Ta2C (space group P-3m1), N migration by the interstitial mechanism, in the fastest direction, within the (001) plane
functional: PBEsol + harmonic transition-state theory on rescaled r2SCAN geometries and vibrations
remark: not checked against measurements; one saddle of the network is mostly a move of host atoms, with an assumed prefactor
log10 of the diffusivity in m²/s (100 °C): -43.0
log10 of the diffusivity in m²/s (400 °C): -26.5
log10 of the diffusivity in m²/s (800 °C): -18.9
activation energy of diffusion (Arrhenius slope at 400 °C): 2.73 eV
log10 of the diffusion prefactor D0 in m²/s (400 °C): -6.1